Calculated properties

ZnHgAl (P4/nmm) / LDA (remark: doubtful) / DOS near EF (about ±0.4 eV) 0.315 states/eV per atom
CdInPSe (R3m) / HSE06 / calculated band gap 1.33 eV